First-principles data

| Compound | System | Theory | Remark | Result |
|---|---|---|---|---|
| hydroxylated monoclinic HfO2(-111), with 2.3 terminal OH and 2.3 bridging OH per nm² | reaction [C4H9S]* + HfCl4 → Cl* + [C4H9S]HfCl3* at a full inhibitor layer of butanethiol (bound by BuSH + OH* → C4H9S* + H2O; 3.8 per nm²), 1.31 nm² cell, gas at 10 Pa | transition-state theory on ωB97M-V//r²SCAN+rVV10 | not checked against measurements; from a constrained structure, not a true saddle; in the adsorbed product the ligand only bridges to the surface; the product can fall back, so it assumes a further step that takes 1 s; the top may be a constrained point on the way into the layer; the top of the way in, as none of the reaction's own was located; with estimated vibrations | lg(r_net / s⁻¹) per site, competing pathways excluded, T = 150 °C 3.7; lg(r_net / s⁻¹) per site, competing pathways excluded, T = 250 °C 3.1; lg(r_net / s⁻¹) per site, competing pathways excluded, T = 350 °C 1.1 |
| bare TiN(100) | reaction [C2H5S2]* + MoCl5 → Cl* + [C2H5S2]MoCl4* at a full inhibitor layer of 1,2-ethanedithiol (bound by ethanedithiol → C2H5S2* + ½ H2; 3.4 per nm²), 1.78 nm² cell, gas at 10 Pa | transition-state theory on rev-vdW-DF2//r²SCAN+rVV10 | not checked against measurements; its electronic state is in doubt; the adsorbed precursor is ionized, so this holds only at about one per cell; the product can fall back, so it assumes a further step that takes 1 s; the reference layer relaxed to a lower form; with estimated vibrations | lg(r_net / s⁻¹) per site, competing pathways excluded, T = 250 °C -2.7; lg(r_net / s⁻¹) per site, competing pathways excluded, T = 400 °C -5.1; lg(r_net / s⁻¹) per site, competing pathways excluded, T = 550 °C -6.9 |
| methylated a-SiO2 (SiOCH model) with 2.8 Si-CH3 and 1.4 OH per nm² | reaction O-H* + Mn(iPr-amd)2 → O-Mn(iPr-amd)* + HiPr-amd (Mn(iPr-amd)2 = bis(N,N'-diisopropylacetamidinato)manganese), 1.45 nm² supercell, gas pressure 10 Pa | transition-state theory on ωB97M-V//r²SCAN+rVV10 | r2SCAN+rVV10 missed its lab check on sticking probabilities; an upper limit; no saddle was found; one patch of a glass that a learned potential made; the slab may have a lower form | lg(r_net / s⁻¹) per site, competing pathways excluded, T = 150 °C 4.1; lg(r_net / s⁻¹) per site, competing pathways excluded, T = 250 °C 4.1; lg(r_net / s⁻¹) per site, competing pathways excluded, T = 350 °C 4.0; lg(r_net / s⁻¹) per site, competing pathways excluded, T = 450 °C 4.0 |
| H-terminated Ru(0001) with one H atom in every fcc hollow | reaction RuCp2 → C10H9Ru* + H* (by C-H scission; RuCp2 = bis(cyclopentadienyl)ruthenium), 1.01 nm² supercell, gas pressure 10 Pa | transition-state theory on r²SCAN+rVV10 | this method missed its lab check on sticking probabilities; another reaction may be faster; assumes that the H is carried off | lg(r_net / s⁻¹) per site, competing pathways excluded, T = 150 °C -8.4; lg(r_net / s⁻¹) per site, competing pathways excluded, T = 250 °C -6.8; lg(r_net / s⁻¹) per site, competing pathways excluded, T = 350 °C -5.6; lg(r_net / s⁻¹) per site, competing pathways excluded, T = 450 °C -4.7 |
| bare W(110) | reaction [C6H5N]H* + AlMe2(OiPr) → [C6H5N]AlMe(OiPr)* + CH4 (AlMe2(OiPr) = isopropoxodimethylaluminium) at a full inhibitor layer of aniline (bound by aniline → C6H6N* + ½ H2; 2.7 per nm²), 1.48 nm² cell, gas at 10 Pa | transition-state theory on rev-vdW-DF2//r²SCAN+rVV10 | not checked against measurements; with estimated vibrations | lg(r_net / s⁻¹) per site, competing pathways excluded, T = 150 °C -4.3; lg(r_net / s⁻¹) per site, competing pathways excluded, T = 250 °C -4.0; lg(r_net / s⁻¹) per site, competing pathways excluded, T = 350 °C -3.8 |
| bare Mo(110) surface | reaction C8H17S* + H2 → OctSH + H* at a full inhibitor layer of 1-octanethiol (bound by OctSH → C8H17S* + ½ H2; 5.9 per nm²), 1.54 nm² supercell, gas pressure 10 Pa | transition-state theory on optB88-vdW//r²SCAN+rVV10 | r2SCAN+rVV10 missed its lab check on layers' densities and losses; a higher saddle may lie on the way | lg(r_net / s⁻¹) per site, competing pathways excluded, T = 150 °C -27.2; lg(r_net / s⁻¹) per site, competing pathways excluded, T = 250 °C -19.6; lg(r_net / s⁻¹) per site, competing pathways excluded, T = 350 °C -14.8; lg(r_net / s⁻¹) per site, competing pathways excluded, T = 450 °C -11.4 |
| bare Cu(111) surface | reaction [C6H5FN]* + HfCl4 → Cl* + [C6H5FN]HfCl3 at a full inhibitor layer of FC6H4NH2 (bound by FC6H4NH2 → C6H5NF* + ½ H2; 5.4 per nm²), less one molecule per cell,, 1.48 nm² supercell, gas pressure 10 Pa | transition-state theory on rev-vdW-DF2//r²SCAN+rVV10 | not checked against measurements; a lower path may exist; from a constrained structure, not a true saddle; the separated products may be too high; the top may be a constrained point on the way into the layer; with estimated vibrations | lg(r_net / s⁻¹) per site, competing pathways excluded, T = 150 °C -14.6; lg(r_net / s⁻¹) per site, competing pathways excluded, T = 250 °C -11.7; lg(r_net / s⁻¹) per site, competing pathways excluded, T = 350 °C -9.7 |
| amorphous Si3N4 with 4.3 NH2 and 4.3 NH per 100 Å² of surface | reaction Ru(acac)2(CO)2 → Ru(acac)2(CO)* + CO (Ru(acac)2(CO)2 = bis(acetylacetonato)dicarbonylruthenium), 2.33 nm² supercell, gas pressure 10 Pa | transition-state theory on ωB97M-V//r²SCAN+rVV10 | r2SCAN+rVV10 missed its lab check on sticking probabilities; its edge-sharing tetrahedra may be unusually reactive; one patch of a glass that a learned potential made; the saddle may be that of another motion; the slab has a lower form; with estimated vibrations | lg(r_net / s⁻¹) per site, competing pathways excluded, T = 150 °C -10.2; lg(r_net / s⁻¹) per site, competing pathways excluded, T = 250 °C -9.1; lg(r_net / s⁻¹) per site, competing pathways excluded, T = 350 °C -8.4; lg(r_net / s⁻¹) per site, competing pathways excluded, T = 450 °C -7.9 |
| amorphous MoO3 surface bearing 4.1 OH groups per square nanometer, a model of the native oxide on Mo metal | reaction MoCl5 → MoCl4* + Cl* at a full inhibitor layer of acetic acid (bound by AcOH + OH* → C2H3O2* + H2O; 4.1 per nm²), less one molecule per cell,, 1.46 nm² supercell, gas pressure 10 Pa | transition-state theory on optB88-vdW//r²SCAN+rVV10 | not checked against measurements; a product has no bond to the surface, and might desorb; a structure isn't fully relaxed; from a constrained structure, not a true saddle; may be too low, as electrons probably enter the slab's coarsely sampled conduction band; one patch of a glass that a learned potential made; the product can fall back, so it assumes a further step that takes 1 s; the reference layer relaxed to a lower form; with estimated vibrations | lg(r_net / s⁻¹) per site, competing pathways excluded, T = 250 °C -0.7; lg(r_net / s⁻¹) per site, competing pathways excluded, T = 400 °C -3.6; lg(r_net / s⁻¹) per site, competing pathways excluded, T = 550 °C -5.4 |
| model ruthenium native oxide, disordered RuO2 on Ru(0001), OH density 3.8 per nm² | reaction Ru(acac)3 → C15H20O6Ru* + H* (by C-H scission; Ru(acac)3 = tris(acetylacetonato)ruthenium), 1.57 nm² supercell, gas pressure 10 Pa | transition-state theory on optB88-vdW//r²SCAN+rVV10 | r2SCAN+rVV10 missed its lab check on sticking probabilities; a by-product's leaving isn't counted; a product has no bond to the surface, and might desorb; its electronic state is in doubt; one patch of a glass that a learned potential made; the product can fall back, so it assumes a further step that takes 1 s; with estimated vibrations | lg(r_net / s⁻¹) per site, competing pathways excluded, T = 150 °C -7.0; lg(r_net / s⁻¹) per site, competing pathways excluded, T = 250 °C -6.7; lg(r_net / s⁻¹) per site, competing pathways excluded, T = 350 °C -8.4; lg(r_net / s⁻¹) per site, competing pathways excluded, T = 450 °C -9.7 |